DFT results

Calculations on neutral V_{Au} in strontium gold bismuth oxide (Sr2AuBiO6) (space group C2/m, no. 12) (50-atom host supercell) with TASK yield a total spin magnetic moment of the cell of 3 μB and a maximum site-projected spin moment of 0.596 μB. With DFT-PBEsol, we obtain for a (0 0 1) slab of zinc zirconium fluoride (Zn2ZrF8) (space group C2/m, no. 12) (8.5 Å thick) an E_vac − E_VBM of 8.24 eV. Calculations on CdHg2Se2Te (space group Cmc2_1, no. 36) with Stillinger-Weber (force field) yield a volume of 29.9 A^3/atom. With HSE12, we obtain for a (10-10) slab of Y-Rh-In-Al compound Y3RhIn2Al3 (space group P-62m, no. 189) (12.3 Å thick) (remark: doubtful: it includes the strain energy of another functional's geometry) a surface formation energy of 1.30 J m-2. Calculations on a slab model of the (001) surface of Fe-Co compound Fe4Co3 (≈10-Å-thick layer, film plane {100} in the underlying cubic frame, outermost Fe exchanged for Ru) with DFT (LDA) yield a magnetization M of 1.72 μ_B/atom. Calculations on a slab model of the (110) surface of Ta-W-Cu compound Ta2WCu (roughly 9 Å in thickness, outermost Cu sites occupied by Pt) with DFT-r2SCAN yield an E_vac − EF of 4.89 eV. With DD-r2SCANH, we obtain for cadmium zinc sulfide (Cd2ZnS3) (space group Pmn2_1, no. 31) a calculated widest DOS gap near the Fermi level EF of 2.861 eV and a calculated E_LUMO − E_HOMO of 2.861 eV. With DFT-r2SCAN, we obtain for a (0 0 1) slab of Sc-Ru-Sn compound Sc6Ru5Sn (space group Immm, no. 71) (13.5 Å thick) a density of states within about 0.2 eV of the Fermi energy of 0.688 states/eV per atom. Calculations on the Sr-Ca-Au compound Sr2CaAu2 (space group P4/mbm, no. 127) with r2SCAN+SOC yield a density of states within about 0.4 eV of the Fermi energy of 0.574 states/eV per atom. With DFT-r2SCAN, we obtain for platinum digermanide (space group P2_1/c, no. 14) a formation enthalpy of -0.32 eV per atom. With DFT-HSE06, we obtain for Ag_{Cu} in Pt-Pd-Cu compound PtPd6Cu (space group P4/mmm, no. 123) (substituted fraction x = 1/4) (remark: doubtful: it includes the strain energy of another functional's geometry) a substitutional energy of 0.36 eV. With DFT-HSE06, we obtain for a (0 1 0) slab of scandium hafnium nitride (Sc4HfN5) (space group Immm, no. 71) (8.9 Å thick) a density of states within about 0.2 eV of the Fermi energy of 0.122 states/eV per atom. With r2SCAN+D3(BJ)-ATM, we obtain for a RbAgH2Br4(0 1 0) slab (space group I222, no. 23) (8.1 Å thick) a calculated band-gap energy of 3.58 eV. With DFT-HSE06, we obtain for a BaCuBSe3(0 0 1) slab (space group C2/m, no. 12) (7.1 Å thick) a calculated minimum vertical band gap of 2.002 eV. With DFT-r2SCAN, we obtain for neutral V_{Mo} (site 6 of 6) in Ti-Nb-Mo compound TiNbMo14 (space group Cmmm, no. 65) (32-atom cell, chemical potentials of the pure elements) a defect formation energy of 3.42 eV. Calculations on Ru_{Co} in Co-Au-Ag-In compound CoAu2AgIn (space group P3m1, no. 156) (substituted fraction x = 1/6) with DFT-PBEsol (remark: doubtful) yield a total spin magnetic moment of the cell of 6.715 μB.